Calculated properties

Crystal & System & Functional & Shortest bonded Cr–F distance [Å] & Longest Cr–F bond distance [Å] & d(Cr–OH) [Å] & Shortest Cr–O(water) distance [Å] & Maximum Cr–O distance to coordinated water [Å] \\
\hline
[CrF3(OH)(H2O)2]− in water & S = 3/2 state in an octahedral environment & B3LYP-D4/C-PCM with no outer waters & 1.888 & 1.909 & 1.911 & 2.134 & 2.149 \\